Crystal & Method & Remark & Result \\
\hline
Zr substituting for W adjacent to V_Se in free-standing monolayer 2H-WSe$_{2}$ & rev-vdW-DF2 & a lower bound, as the guest's own compounds aren't counted; not checked against measurements & uncharged-defect formation energy (W-rich, μ_Zr from bulk hcp Zr) 0.83 eV; uncharged-defect formation energy (Se-rich, μ_Zr from bulk hcp Zr) 0.09 eV \\
N on S's site in free-standing monolayer 2H-MoS2 & r2SCAN+rVV10 & a lower bound, as the guest's own compounds aren't counted; not checked against measurements & neutral dopant formation energy in Mo-rich conditions with N$_{2}$(g) as the N reference 0.50 eV; neutral dopant formation energy in S-rich conditions with N$_{2}$(g) as the N reference 1.89 eV \\
Ge on Sn's site in free-standing monolayer SnS (puckered) & hybrid DFT (HSE06) & a lower bound, as the guest's own compounds aren't counted; not checked against measurements & neutral dopant formation energy in Sn-rich conditions with diamond-structure Ge as the dopant reference 0.41 eV; neutral dopant formation energy in S-rich conditions with diamond-structure Ge as the dopant reference -0.40 eV \\
CH substituting for S in freestanding monolayer 2H-WS$_{2}$ & hybrid DFT (HSE06) & a lower bound, as the guest's own compounds aren't counted; not checked against measurements & formation energy in the neutral charge state in the W-rich limit, with C referenced to graphite and H to gas-phase H$_{2}$ 1.34 eV; formation energy in the neutral charge state in the S-rich limit, with C referenced to graphite and H to gas-phase H$_{2}$ 2.71 eV \\
substrate-free 1L 2H-MoSe$_{2}$ with one Hf adatom & rev-vdW-DF2 & the same atoms are lower as another defect; not checked against measurements & formation enthalpy of the neutral defect relative to hcp Hf 4.18 eV \\
O_ads on free-standing monolayer puckered GeS & r2SCAN+rVV10 & the same atoms are lower as another defect; depends on the cell's size; not checked against measurements & zero-charge defect formation energy, O$_{2}$ gas reservoir -1.71 eV \\
substitutional Ni on the Pt site in freestanding 1T-PtSe$_{2}$ monolayer & rev-vdW-DF2 & a lower bound, as the guest's own compounds aren't counted; not checked against measurements & E$_{form}$ of the neutral defect, Pt-rich, Ni reference: fcc bulk 0.49 eV; E$_{form}$ of the neutral defect, Se-rich, Ni reference: fcc bulk -0.38 eV \\
Te-substitutional C in freestanding ML 2H-WTe$_{2}$ & hybrid DFT (HSE06) & not checked against measurements & formation energy when neutral (from graphite and solid Te) 2.40 eV \\
vacancy of Mo in free-standing monolayer MoSSe (Janus 2H) & hybrid DFT (HSE06) & not checked against measurements & E$_{f}$(q = 0), μ_Mo = μ(bcc Mo) 7.09 eV \\
substitutional As on the S site in freestanding 1T-ZrS$_{2}$ monolayer & hybrid DFT (HSE06) & a lower bound, as the guest's own compounds aren't counted; not checked against measurements & neutral defect formation energy under Zr-rich conditions, with μ_As referenced to solid As 0.42 eV; neutral defect formation energy under S-rich conditions, with μ_As referenced to solid As 3.06 eV \\
free-standing hexagonal BN monolayer with one N atom replaced by As & r2SCAN+rVV10 & depends on the cell's size; a lower bound, as the guest's own compounds aren't counted; not checked against measurements & neutral defect formation energy under B-rich conditions, with μ_As referenced to solid As 2.26 eV; neutral defect formation energy under N-rich conditions, with μ_As referenced to solid As 4.95 eV \\
substitutional O on the S site in freestanding 1T-SnS$_{2}$ monolayer & rev-vdW-DF2 & not checked against measurements & neutral formation energy with elemental references O$_{2}$ gas and α-sulfur -1.48 eV \\
Te-substitutional H in freestanding ML 2H-MoTe$_{2}$ & r2SCAN+rVV10 & a lower bound, as the guest's own compounds aren't counted; not checked against measurements & neutral dopant formation energy in Mo-rich conditions with H$_{2}$(g) as the H reference 1.65 eV; neutral dopant formation energy in Te-rich conditions with H$_{2}$(g) as the H reference 1.98 eV \\
Ta on Hf's site in free-standing monolayer 1T-HfSe2 & hybrid DFT (HSE06) & a lower bound, as the guest's own compounds aren't counted; not checked against measurements & formation energy of the neutral defect under Hf-rich conditions, with μ_Ta referenced to bcc Ta 2.36 eV; formation energy of the neutral defect under Se-rich conditions, with μ_Ta referenced to bcc Ta -2.29 eV \\
Ge_Ga in free-standing monolayer GaTe & hybrid DFT (HSE06) & not checked against measurements & formation energy when neutral (from diamond-structure Ge and solid Ga) 1.66 eV \\
Cd on Ga's site in free-standing monolayer GaS & hybrid DFT (HSE06) & not checked against measurements & formation energy when neutral (from hcp Cd and solid Ga) 1.51 eV \\
Cl interstitial embedded within the layer of free-standing monolayer BiOCl & r2SCAN+rVV10 & the same atoms are lower as another defect; not checked against measurements & zero-charge defect formation energy, Cl$_{2}$ gas reservoir 4.84 eV \\